First-principles data

| crystal | space group | functional | ΔE(VB1–VB2) [eV] |
|---|---|---|---|
| C20H14ClN | P-1 | r2SCAN+rVV10 | 0.01 |
| C12H7NO3 | P-1 | r2SCAN+rVV10 | 0.04 |
| C4H10Cl2N10Zn | C2/c | r2SCAN+rVV10 | 0.00 |
| Pb3Bi2Se6 | R-3m | r2SCAN+rVV10 | 0.14 |
| CsLiScBr5 | C2/c | r2SCAN+rVV10 | 0.00 |
| magnesium wolframate | P2/c | r2SCAN meta-GGA | 0.14 |
| Li(H2S)(SH) | C2/m | r2SCAN+rVV10 | 0.02 |
| Ac2SeSF2 | P-3m1 | r2SCAN meta-GGA | 0.00 |
| SbP5O15 | P21/m | r2SCAN+rVV10 | 0.00 |
| C19H14IN | P-1 | r2SCAN+rVV10 | 0.18 |
| C12H14Cl4N2Pt | P-1 | r2SCAN+rVV10 | 0.03 |
| CaGeF | R-3m | r2SCAN meta-GGA | 0.00 |
| BaWN3 | C2/m | r2SCAN meta-GGA | 0.17 |
| Ba3In2As4 | C2/m | r2SCAN+rVV10 | 0.42 |
| AgIn5Te4Se4 | P-42m | r2SCAN+rVV10 | 0.00 |
| C3H8AgN5O2 | P21 | r2SCAN+rVV10 | 0.00 |